compound  space group  method  m_h* (harmonic average over directions) [m_e]  polycrystalline shear modulus in the Voigt-Reuss-Hill approximation [GPa]  Hill-averaged Young's modulus [GPa]  elastic stiffness c11 [GPa]  elastic stiffness c12 [GPa]  elastic stiffness c13 [GPa]
Nb2ZrCaO8  I-4m2  PBEsol  1.608  40.83  111.7  237.7  73.19  90.27